First-principles data

At the GGA-PBEsol level, the (100) surface of Hf2GaSi [Pmn21] (7.4 Å film) shows a density of electronic states g(E) within roughly 0.2 eV on either side of the Fermi level of 0.603 states/eV per atom. According to r²SCAN, a (100) thin film of NbMnGe$_4$ (t$_{film}$ ≈ 8 Å, surface ∥ parent {001}_tet, Si replacing the outermost Ge) has a density of electronic states g(E) within roughly 0.2 eV on either side of the Fermi level of 0.437 states/eV per atom, a spin polarization near the Fermi level of 4.20 % and a largest local magnetic moment (spin contribution) of 2.611 Bohr magnetons. According to GGA-PBEsol, the ZrPtSi$_2$ (010) surface [Pmc2$_1$] (film thickness 20.8 Å) has a density of electronic states g(E) within roughly 0.2 eV on either side of the Fermi level of 0.605 states/eV per atom. At the GGA-PBE level, the (110) surface of LaIrP [I41md] (5.8 Å film) shows a density of electronic states g(E) within roughly 0.2 eV on either side of the Fermi level of 0.478 states/eV per atom. At the DFT-LDA level, a (110) thin film of WSi$_2$ (tungsten silicide) (t ≈ 9 Å, outermost W atoms replaced with Mo) shows a density of electronic states g(E) within roughly 0.2 eV on either side of the Fermi level of 0.475 states/eV per atom. At the r²SCAN level, an atomically thin sheet of HfSTe [P3m1] (thickness of 3 layers) shows a density of electronic states g(E) within roughly 0.2 eV on either side of the Fermi level of 0.149 states/eV per atom. According to GGA-PBE, a (11-20) film of Ag (about 7 Å thick, with Cu for the outermost Ag) (remark: doubtful: the k-mesh, or the interpolation on it, may be too coarse) has a density of electronic states g(E) within roughly 0.2 eV on either side of the Fermi level of 0.295 states/eV per atom. At the DFT-LDA level, Fe$_2$Ni$_3$ [C2/m] shows a density of electronic states g(E) within roughly 0.2 eV on either side of the Fermi level of 0.951 states/eV per atom, a spin polarization near the Fermi level of -60.11 % and a largest local magnetic moment (spin contribution) of 2.557 Bohr magnetons. According to BLYP, the Pt$_3$Au$_2$Cu (100) surface [C2/m] (film thickness 17.3 Å) has a density of electronic states g(E) within roughly 0.2 eV on either side of the Fermi level of 0.587 states/eV per atom. According to GGA-PBE, the D03 Mg$_3$La (110) surface (film thickness 10.5 Å) has a density of electronic states g(E) within roughly 0.2 eV on either side of the Fermi level of 0.727 states/eV per atom. At the rev-vdW-DF2 level, a (010) film of Ta2AsP (about 8 Å thick ({100} on the underlying tetragonal axes), with Bi for the outermost As) shows a density of electronic states g(E) within roughly 0.2 eV on either side of the Fermi level of 0.436 states/eV per atom. At the rSCAN level, an atomically thin sheet of BiTaS$_2$Se$_2$ [Cm] (thickness of 2 layers) (remark: doubtful) shows a density of electronic states g(E) within roughly 0.2 eV on either side of the Fermi level of 0.205 states/eV per atom. At the GGA-PBEsol level, hcp copper shows a density of electronic states g(E) within roughly 0.2 eV on either side of the Fermi level of 0.313 states/eV per atom and a Fermi-surface average of v$_F$ of 9.942 10⁵ m/s. According to optB88-vdW, WMoSi$_4$ [C2/m] has a density of electronic states g(E) within roughly 0.2 eV on either side of the Fermi level of 0.085 states/eV per atom. According to rev-vdW-DF2, the (100) surface of Co2ZrSi2 [I4/mmm] (9.3 Å film) has a density of electronic states g(E) within roughly 0.2 eV on either side of the Fermi level of 0.917 states/eV per atom. At the GGA-PBEsol level, the CoNiGeSi (010) surface [Pmc2$_1$] (film thickness 11.6 Å) shows a density of electronic states g(E) within roughly 0.2 eV on either side of the Fermi level of 0.357 states/eV per atom.